DFT results

formula & space group & theory & remark & calculated smallest direct gap [eV] \\
\hline
CuVF₆ & R3̄ & HSE06 hybrid DFT & doubtful & 0.964 \\
HfZrO4 & P21/c & PBE0@PBE & - & 6.399 \\